First-principles data

We ran r2SCAN on MgCo<sub>4</sub>P<sub>12</sub>O<sub>36</sub> (P1) (remark: the magnetic order is undecided) and found that its maximum magnetic moment on an individual atom is 2.98 Bohr magnetons, its volume magnetization μ<sub>0M</sub> is 0.27 T, its unsigned degree of spin polarisation at E<sub>F</sub> is 100 % and its lowest energy among non-FM spin configurations, referenced to FM is 1 meV per magnetic atom. We ran r2SCAN+rVV10 on the (010) surface of Sc4AsTe3 (Cmmm) and found that its surface formation energy is 0.64 J m-2. When YPaRh<sub>2</sub> (P2<sub>1</sub>/m) is calculated with r2SCAN, the net magnetic moment μ is 0.00 Bohr magnetons per atom. We ran r2SCAN on the (11-2) surface plane of La<sub>4</sub>ThTi<sub>2</sub>O<sub>12</sub> (C2/m) and found that its surface formation energy is 0.74 J m-2. When RbCuMnSe<sub>2</sub> (I-4m2) is calculated with r2SCAN+rVV10, the net magnetic moment μ is 0.00 Bohr magnetons per atom. When La<sub>2</sub>RhAu (P2<sub>1</sub>/m) is calculated with r2SCAN, the ΔE<sub>f</sub> is -0.85 eV/atom. We ran HSE06 on CaGeN (P4/nmm) and found that its ΔE<sub>f</sub> is -0.62 eV/atom. We ran the study of adsorption in HSE06+D4 (starting from r2SCAN's structures) on the (201) surface plane of ordered Hf<sub>0.25</sub>Ti<sub>0.75</sub>N (Cmmm) and found that its ΔE<sub>ads</sub> of H (HSE06-D4) is -0.41 eV, its ΔE<sub>ads</sub> of Cl (HSE06-D4) is -2.51 eV and its E<sub>ads</sub>(H) − E<sub>ads</sub>(Cl) (HSE06+D4) is 2.10 eV. We ran r2SCAN, with faces that a learned potential relaxed and DFT didn't on La<sub>5</sub>Mo<sub>2</sub>O<sub>12</sub> (C2/m) and found that its nanoparticle formation energy ΔE<sub>f</sub> at a size of 5 nm, using slab models relaxed only with a machine-learned interatomic potential is -3.127 eV/atom. We ran r2SCAN on Ti<sub>3</sub>GaO (Cmcm) and found that its atomic volume is 13.4 Å³/atom. When Lu2Sn2O7 (Fd-3m) is calculated with HSEsol, the theoretical minimum direct energy gap is 4.53 eV, the crystal density is 8.70 g/cm³ and the energy above the convex hull of competing phases is -25 meV per atom. When LiMg3Rh2 (Fd-3m) is calculated with r2SCAN, the ΔE<sub>f</sub> is -0.32 eV/atom. When MnIr<sub>2</sub> (Cm) is calculated with r2SCAN, the crystal density is 17.36 g/cm³, the energy above the convex hull of competing phases is 46 meV per atom, the cohesive energy per atom is 6.09 eV/atom and the DOS at the Fermi level is 0.64 per eV per atom. When the (110) surface plane of LaNi<sub>4</sub>In<sub>6</sub> (I-42m) is calculated with RPBE, the RPBE adsorption energy of H is -0.49 eV, the OH adsorption energy (RPBE) is -1.13 eV and the ΔE(*H) − ΔE(*OH) (GGA-RPBE) is 0.64 eV. When ZnC<sub>2</sub>O<sub>4</sub>·2H<sub>2</sub>O (C2/c) is calculated with r2SCAN+rVV10, the crystal density is 2.72 g/cm³, the energy above the convex hull of competing phases is 35 meV per atom and the cohesive energy per atom is 4.57 eV/atom. When the (010) surface of Na3MoO4 (Pmn21) is calculated with r2SCAN+U, the adsorption energy E<sub>ads</sub> of H<sub>2</sub>O on a surface metal or metalloid cation is -0.82 eV, the adsorption energy E<sub>ads</sub> of NH<sub>3</sub> on a surface metal or metalloid cation is -0.62 eV and the adsorption energy difference (H<sub>2</sub>O minus NH<sub>3</sub>) at a metal or metalloid cation site is -0.20 eV.